First-principles data

MACE-MPA-0 (machine-learned potential) gives a neutral Sn monovacancy (6-fold site) in Mn3Sn2S2 in R-3m (28-atom cell, from the pure elements) a formation energy of 1.5 eV.

r2SCAN+rVV10 gives a 2D form of 14H polytype of plumbous iodide (2 layers) a mean distance to the nearest neighbour of 3.237 Å, a height between the outermost atoms of 10.84 Å and a mean spacing of the layers of 7.070 Å.

HISS predicts that InSnGaTe3 in Fmm2 has a density of states within about 0.4 eV of the Fermi level of 0.342 states/eV per atom.

HSE06+BSE gives CoRh3As4S4 in R3 a median energy of the optical transitions of 3.794 eV.

HSE06 hybrid DFT gives barium metatitanate (BaTiO3) in C2/c a calculated smallest direct gap of 5.900 eV. As measured, BaTiO3 (tetragonal, P4mm) has a smallest direct gap of 3.05 eV (single crystal, 298 K, from k^2 extrapolation, optical absorption edge).

BEEF-vdW predicts that Mg4WTe3O16 in C2 (remark: doubtful) has a hole mass (harmonic mean over directions) of 7.466 m_e.

HSE06 hybrid DFT predicts that Zn substituting for Co in V3Co in Pm-3n (1 in 8) has a substitution energy of 0.8 eV.

DFT (PBEsol) predicts that Cr2NbMoN4 in P3m1 (remark: without LO-TO splitting) has a highest zone-center phonon frequency of 638 cm⁻¹.

r2SCAN meta-GGA predicts that Sr2HfPbO6 in P2_1/c has a calculated smallest direct gap of 3.128 eV.

DFT (PBEsol) gives Ca2Cu2Ga in C2/c a density of states within about 0.2 eV of the Fermi level of 0.590 states/eV per atom, a shear modulus (Hill average) of 23.88 GPa, a Young's modulus (Hill average) of 62.64 GPa, a Poisson's ratio (Hill average) of 0.311, a longitudinal speed of sound in a polycrystal of 4.346 km/s and a transverse speed of sound in a polycrystal of 2.275 km/s.

vdW-DF-cx predicts that the (110) MnPt4Ni5 surface in P4/m (8.4 Å film) (remark: doubtful) has a spin polarisation near the Fermi level of -30.07 %.

AM05 predicts that MgY2Te4 in I4_1/amd has a calculated widest gap near the Fermi level of 0.567 eV and a calculated gap between filled and empty levels of 0.567 eV.

optB86b-vdW+U predicts that a neutral C vacancy (3-fold site) in CoC4N2H8O4 in C2/m (38-atom cell) has a net spin moment of the cell of 6 μB and a largest spin moment on one atom of 2.716 μB.

DFT (PBEsol) gives the (010) FeNi5 surface in Cmmm (10.4 Å film) a net magnetic moment of 1.0 μB per atom.

r2SCAN meta-GGA predicts that arsenopyrite-type FeAsTe has a lattice constant a of 6.199 Å, a lattice constant b of 6.099 Å, a lattice constant c of 6.224 Å, a density of 7.993 g/cm³, a mean distance to the nearest neighbour of 2.401 Å and a β of the conventional cell of 114.2 °. As measured, it has a density of 7.98 g/cm³ (arsenopyrite type, 298 K, X-ray density).

GAM gives Mn2Co2SiGe in Pmn21 (remark: doubtful: it includes the strain energy of another functional's geometry) a formation energy of -0.4 eV per atom.